First-principles data

diamond cubic Si [Fd-3m, No. 227], N_i–N_Si center, charge 0, C2 symmetry, local vibrational mode: the highest of 4, shared by the defect's N and N
functional: DFT-r2SCAN
harmonic wavenumber: 801 cm^-1
harmonic wavenumber for a supercell of 64 lattice sites with single-k-point sampling: 793 cm^-1
vibrational frequency in the harmonic approximation with both defect N atoms labeled as ¹⁵N rather than ¹⁴N: 779 cm^-1

α-cristobalite SiO2(101) with a single-silanol density of 4.9 nm⁻², band of the O-H stretch of OH bonded to Si (the higher in wavenumber of 2 such; one mode per cell) at the reacting site before the step O-SiH2I* + H2O → O-SiH2(OH)* + HI (earlier: SiH2I2 binds at O-H and loses I as HI), lateral cell size 1.6 nm²
functional: r2SCAN+rVV10
remark: such values missed their lab check in r2SCAN+rVV10
harmonic wavenumber: 3838 cm^-1
anharmonic vibrational frequency in the Morse approximation: 3653 cm^-1
harmonic frequency ω of the deuterated analog (D for H): 2795 cm^-1

hydroxylated (-111) surface of monoclinic HfO2 with 2.3 terminal OH/nm², 2.3 bridging OH/nm² and 2.3 H2O/nm², band of the scissor of OH2 bonded to Hf (3 modes per cell), lateral cell size 1.3 nm²
functional: r2SCAN+rVV10
remark: such values missed their lab check in r2SCAN+rVV10
harmonic vibrational frequency (intensity-weighted average): 1665 cm^-1
harmonic frequency ω of the deuterated analog (D for H): 1212 cm^-1

fluorinated hexagonal La2O3(0001), with 15.0 F per nm², band of the skeletal bend at La bonded to five F and three O (mixed with the antisymmetric La-O stretch of O bonded to three La; the higher in wavenumber of 2 such; one mode per cell), lateral cell size 1.2 nm²
functional: rev-vdW-DF2
remark: such values missed their lab check in r2SCAN+rVV10; one of several forms of this termination
harmonic wavenumber: 475 cm^-1

hydroxylated α-Al2O3(0001), with 15.3 bridging OH per nm², band of the C-H stretch of CH bonded to two C and Hf (the higher in wavenumber of 2 such; 4 modes per cell) at the reacting site after the step O-H* + Hf(MeCp)2Me(OMe) → O-Hf(MeCp)2(OMe)* + CH4, 1.4 nm² cell
functional: DFT-PBEsol
remark: such values missed their lab check in r2SCAN+rVV10; the product may have lower forms
harmonic vibrational frequency (intensity-weighted average): 3122 cm^-1

zincblende AlAs [F-43m, No. 216], Si_Al–O_As center, charge +1, C3v symmetry, local vibrational mode: the 4th highest of 5, in a phonon gap
functional: DFT-r2SCAN
remark: its lab check passed, but had no case like this
harmonic wavenumber: 251 cm^-1
harmonic wavenumber for ²⁸Si → ³⁰Si isotopic substitution at the Si atom of the defect: 246 cm^-1

β-Si3N4, C_Si–B_Si center, charge 0, C1 symmetry, local vibrational mode: the highest of 5, mainly a stretch of N-C
functional: PBEsol at r2SCAN's lattice
harmonic wavenumber: 1327 cm^-1

GaN(0001) with a full mixed monolayer on the first-layer Ga atoms (75% OH, 25% H2O), band of the torsion of OH bonded to Ga (the 4th highest in wavenumber of 4 such; one mode per cell), lateral cell size 1.0 nm²
functional: rev-vdW-DF2
remark: the slab has an unscreened polarization field
harmonic wavenumber: 405 cm^-1

gaseous TeO(OH)⁻, singlet, anion of: hydroxooxotellurium
functional: ωB97X-D3(BJ)
vibrational wavenumber in the harmonic approximation (mode 1 out of 6, lowest first): 194 cm^-1
vibrational wavenumber in the harmonic approximation (mode 2 out of 6, lowest first): 317 cm^-1
vibrational wavenumber in the harmonic approximation (mode 3 out of 6, lowest first): 525 cm^-1
vibrational wavenumber in the harmonic approximation (mode 4 out of 6, lowest first): 775 cm^-1
vibrational wavenumber in the harmonic approximation (mode 5 out of 6, lowest first): 940 cm^-1
vibrational wavenumber in the harmonic approximation (mode 6 out of 6, lowest first): 3877 cm^-1

gaseous GeO2⁻, doublet, anion of: germanium dioxide
functional: ωB97X-D3(BJ)
vibrational wavenumber in the harmonic approximation (mode 1 out of 3, lowest first): 256 cm^-1
vibrational wavenumber in the harmonic approximation (mode 2 out of 3, lowest first): 816 cm^-1
vibrational wavenumber in the harmonic approximation (mode 3 out of 3, lowest first): 857 cm^-1

gaseous COCl2⁺, doublet, cation of: carbonyl chloride
functional: ωB97X-D3(BJ)
vibrational wavenumber in the harmonic approximation (mode 1 out of 6, lowest first): 249 cm^-1
vibrational wavenumber in the harmonic approximation (mode 2 out of 6, lowest first): 302 cm^-1
vibrational wavenumber in the harmonic approximation (mode 3 out of 6, lowest first): 574 cm^-1
vibrational wavenumber in the harmonic approximation (mode 4 out of 6, lowest first): 650 cm^-1
vibrational wavenumber in the harmonic approximation (mode 5 out of 6, lowest first): 1015 cm^-1
vibrational wavenumber in the harmonic approximation (mode 6 out of 6, lowest first): 1417 cm^-1

hydroxylated wurtzite ZnO(0001) (5.6 bridging OH/nm²), band of the Zn-O stretch of O bonded to Mo and Zn (mixed with the skeletal bend at Mo bonded to Cl and four O; one mode per cell) at the reacting site after the step O-H* + MoO2Cl2 → O-MoO2Cl* + HCl, lateral cell size 1.1 nm²
functional: r2SCAN+rVV10
remark: such values missed their lab check in r2SCAN+rVV10; the slab has an unscreened polarization field; the product may have lower forms
harmonic wavenumber: 432 cm^-1
harmonic frequency ω of the deuterated analog (D for H): 434 cm^-1

beta-Ga2O3 [C2/m], C on O's site next to Mg on Ga's site, charge +2, at a 6-fold site of Ga and a 3-fold site of O, C1 symmetry, local vibrational mode: the highest of 2, mainly a stretch of O-C
functional: HSE06 at r2SCAN's lattice
remark: its lab check passed, but had no case like this
harmonic wavenumber: 1144 cm^-1

gaseous RhFCl2⁻, quartet, anion of: dichlorofluororhodium
functional: ωB97X-D3(BJ)
remark: a ground state's spin is unsure
vibrational wavenumber in the harmonic approximation (mode 1 out of 6, lowest first): 61 cm^-1
vibrational wavenumber in the harmonic approximation (mode 2 out of 6, lowest first): 86 cm^-1
vibrational wavenumber in the harmonic approximation (mode 3 out of 6, lowest first): 89 cm^-1
vibrational wavenumber in the harmonic approximation (mode 4 out of 6, lowest first): 290 cm^-1
vibrational wavenumber in the harmonic approximation (mode 5 out of 6, lowest first): 308 cm^-1
vibrational wavenumber in the harmonic approximation (mode 6 out of 6, lowest first): 434 cm^-1

gaseous GeF2Br⁻, singlet, anion of: bromodifluorogermyl radical
functional: ωB97X-D3(BJ)
vibrational wavenumber in the harmonic approximation (mode 1 out of 6, lowest first): 140 cm^-1
vibrational wavenumber in the harmonic approximation (mode 2 out of 6, lowest first): 151 cm^-1
vibrational wavenumber in the harmonic approximation (mode 3 out of 6, lowest first): 232 cm^-1
vibrational wavenumber in the harmonic approximation (mode 4 out of 6, lowest first): 256 cm^-1
vibrational wavenumber in the harmonic approximation (mode 5 out of 6, lowest first): 560 cm^-1
vibrational wavenumber in the harmonic approximation (mode 6 out of 6, lowest first): 591 cm^-1

gaseous TiOCl2⁺, doublet, cation of: dichlorooxotitanium
functional: ωB97X-D3(BJ)
vibrational wavenumber in the harmonic approximation (mode 1 out of 6, lowest first): 161 cm^-1
vibrational wavenumber in the harmonic approximation (mode 2 out of 6, lowest first): 186 cm^-1
vibrational wavenumber in the harmonic approximation (mode 3 out of 6, lowest first): 208 cm^-1
vibrational wavenumber in the harmonic approximation (mode 4 out of 6, lowest first): 327 cm^-1
vibrational wavenumber in the harmonic approximation (mode 5 out of 6, lowest first): 453 cm^-1
vibrational wavenumber in the harmonic approximation (mode 6 out of 6, lowest first): 1196 cm^-1